DFT results

MgPb3S3Se (R3m)
functional: HSE06
lattice constant a: 4.106 angstrom
c-axis length: 40.96 angstrom
density: 6.838 g/cm3
mean nearest-neighbor separation: 2.884 angstrom

InAl2N3 (P-3m1)
functional: r2SCAN
lattice constant a: 3.001 angstrom
c-axis length: 7.454 angstrom
density: 6.020 g/cm3
mean nearest-neighbor separation: 2.096 angstrom
smallest first-neighbour distance of indium: 2.268 angstrom
maximum distance from In to its first-shell neighbors: 2.268 angstrom

VSb2 (I4/mcm), -1% biaxial strain in the (110) plane
functional: r2SCAN
lattice constant a: 6.552 angstrom
c-axis length: 5.521 angstrom
density: 8.252 g/cm3
mean nearest-neighbor separation: 2.809 angstrom
smallest first-neighbour distance of vanadium: 2.760 angstrom
maximum distance from V to its first-shell neighbors: 2.845 angstrom
observed: unstrained VSb2 (CuAl2 type (C16), I4/mcm): a = 6.54, c = 5.62 Å

SnCdS$_{2}$ (P6$_{3}$mc, #186)
functional: r²SCAN+rVV10
lattice constant a: 3.994 angstrom
c-axis length: 15.06 angstrom
density: 4.713 g/cm3
mean nearest-neighbor separation: 2.578 angstrom

GaInCa$_{2}$P$_{2}$ (P4mm, #99), at 3 GPa
functional: r2SCAN
lattice constant a: 4.010 angstrom
c-axis length: 8.629 angstrom
density: 3.909 g/cm3
mean nearest-neighbor separation: 2.505 angstrom
d$_{avg}$ (P site to first-shell neighbours): 2.694 angstrom

ZnHf$_{2}$N (R-3m, #166), biaxially strained by +1.2% in the (0001) plane
functional: r2SCAN
lattice constant a: 3.253 angstrom
c-axis length: 20.42 angstrom
density: 11.62 g/cm3
mean nearest-neighbor separation: 2.403 angstrom
smallest first-neighbour distance of nitrogen: 2.248 angstrom
maximum distance from N to its first-shell neighbors: 2.248 angstrom

InGaBi2S2 (Cm)
functional: r²SCAN+D3(BJ)
lattice constant a: 12.18 angstrom
lattice constant b: 3.978 angstrom
c-axis length: 7.701 angstrom
density: 6.455 g/cm3
mean nearest-neighbor separation: 2.541 angstrom
conventional unit cell angle β: 113.2 degrees

IrBa (R-3m, #166), at 4 GPa
functional: r2SCAN
lattice constant a: 4.428 angstrom
c-axis length: 19.34 angstrom
density: 9.999 g/cm3
mean nearest-neighbor separation: 2.871 angstrom
smallest first-neighbour distance of iridium: 2.556 angstrom
maximum distance from Ir to its first-shell neighbors: 2.556 angstrom

LiO (P42/mnm), at 3 GPa
functional: r2SCAN
lattice constant a: 4.581 angstrom
c-axis length: 3.459 angstrom
density: 2.099 g/cm3
mean nearest-neighbor separation: 1.696 angstrom
smallest first-neighbour distance of oxygen: 1.508 angstrom
maximum distance from O to its first-shell neighbors: 1.508 angstrom
observed: LiO (hexagonal, P63/mmc) at ambient pressure: density 2.31 g/cm³ (298 K)

Zr$_{3}$S$_{3}$SeTe$_{2}$ (Cm, #8), biaxially strained by +3% in the (001) plane
functional: r²SCAN+D3(BJ)
lattice constant a: 6.583 angstrom
lattice constant b: 11.39 angstrom
c-axis length: 6.862 angstrom
density: 4.726 g/cm3
mean nearest-neighbor separation: 2.682 angstrom
smallest first-neighbour distance of zirconium: 2.581 angstrom

omega-Nb (P6/mmm, #191)
functional: r2SCAN
lattice constant a: 4.885 angstrom
c-axis length: 2.666 angstrom
density: 8.402 g/cm3
mean nearest-neighbor separation: 2.666 angstrom
smallest first-neighbour distance of niobium: 2.666 angstrom
maximum distance from Nb to its first-shell neighbors: 3.119 angstrom
observed: Nb (cubic, Im-3m): density 8.57 g/cm³ (298 K)

Al$_{2}$Ga$_{3}$N$_{5}$ (I-4m2, #119), at 6 GPa
functional: r2SCAN
lattice constant a: 3.121 angstrom
c-axis length: 22.00 angstrom
density: 5.165 g/cm3
mean nearest-neighbor separation: 1.902 angstrom
smallest first-neighbour distance of gallium: 1.926 angstrom
maximum distance from Ga to its first-shell neighbors: 1.933 angstrom